We ran r²SCAN+rVV10 on the reaction Si-H + HCl → Si-Cl + H2 of one molecule with one Si-H bond in hydrogenated amorphous silicon carbonitride (a-SiCN:H, 21 at.% H, Si₄₆N₃₂C₂₆H₂₈ cell) (at one 1.5 Å bond picked as typical, with the attacked Si bonded to H at 1.50, C at 1.82, C at 1.84 and C at 1.88 Å, and the leaving H to 1 Si, in the product) (remark: the glass is a bond-switching model) and found that its Bader charge on Si at the site of attack is 2.80 e and its AIM charge on the chlorine atom from the reactant molecule is -0.78 e.
When Ti(CH₃)Cl₃(ads) → TiCl₃(ads) + CH₃(ads) on Al₃Ti(110) (Al termination, Ti precoverage 17.9 nm⁻²) (1.4 nm² cell) is calculated with rev-vdW-DF2 (remark: this method missed its lab check on clean surfaces' barriers; the saddle has no imaginary mode on a rigid slab; the surface itself rearranges; the clean surface was searched harder than the layer), the TS energy shift, covered minus clean surface, gas-referenced is -4.46 eV.